Computed values

RPBE predicts that the Σ3 [1-10] (44-5)_1/(-2-27)_2 asymmetric tilt boundary in a bcc Mo bicrystal (remark: not checked against measurements) has a work of separation into two free surfaces of 4.91 J m⁻². DFT (PBEsol) gives the (31-42) twin boundary in hcp Zr (remark: not checked against measurements; may depend on the cell's size; the boundary is a wide layer) a work of separation into two free surfaces of 3.15 J m⁻². RPBE predicts that the Σ15 (5-12)[11-2] symmetric tilt grain boundary in bcc Nb (remark: not checked against measurements) has a work of separation into two free surfaces of 3.21 J m⁻². RPBE predicts that the Σ59 (3 3 10)[1-10] symmetric tilt grain boundary in bcc W (remark: not checked against measurements) has a work of separation into two free surfaces of 4.59 J m⁻². r2SCAN meta-GGA predicts that the Σ3 (55-1)//(117) asymmetric [1-10] tilt boundary of a rock-salt MgO bicrystal (remark: not checked against measurements) has a work of separation into two free surfaces of 1.97 J m⁻². RPBE predicts that 27.6 O atoms per nm² between two CsCl-type NiAl(110) crystals (bottom-up layer sequence, 0° between close-packed rows) (remark: the same calculation in r2SCAN missed its lab check; an idealized interface; the parted faces rebuild; a lower structure may exist) has a minimum work of separation of 1.52 J m⁻². r2SCAN meta-GGA gives the Σ21 (111) twist grain boundary in fcc Ir (remark: not checked against measurements) a work of separation into two free surfaces of 4.18 J m⁻². r2SCAN meta-GGA predicts that the Σ85 (760)[001] symmetric tilt grain boundary in fcc Cu (remark: not checked against measurements; a lower structure may exist; may depend on the cell's size) has a work of separation into two free surfaces of 3.33 J m⁻². r2SCAN meta-GGA gives the Σ73 (830)[001] symmetric tilt grain boundary in fcc Rh (remark: not checked against measurements) a work of separation into two free surfaces of 4.00 J m⁻². DFT (PBEsol) gives the hcp Ru(0001) / 15.8 O atoms per nm² / hcp Ru(0001) junction (listed from the bottom up, close-packed rows parallel) (remark: the same calculation in r2SCAN missed its lab check; an idealized interface) a minimum work of separation of 1.01 J m⁻². DFT (PBEsol) predicts that the Σ93 (825)[11-2] symmetric tilt grain boundary in fcc Al (remark: not checked against measurements) has a work of separation into two free surfaces of 1.81 J m⁻². RPBE predicts that the Σ7 (21-30)[0001] symmetric tilt grain boundary in hcp Os (remark: not checked against measurements) has a work of separation into two free surfaces of 5.31 J m⁻². RPBE gives the Σ3 (44-5)/(-2-27)[1-10] asymmetric tilt grain boundary in CsCl-type RhAl (remark: not checked against measurements) a work of separation into two free surfaces of 3.16 J m⁻². r2SCAN meta-GGA predicts that the Σ27 (115)[1-10] symmetric tilt grain boundary in CsCl-type RuAl (remark: not checked against measurements) has a work of separation into two free surfaces of 3.65 J m⁻². RPBE gives the Σ9 (221)[1-10] symmetric tilt grain boundary in L12 Al3Sc (remark: not checked against measurements) a work of separation into two free surfaces of 1.73 J m⁻². RPBE predicts that the Σ9 (114)[1-10] symmetric tilt grain boundary in rock-salt ZrN (remark: not checked against measurements) has a work of separation into two free surfaces of 1.38 J m⁻².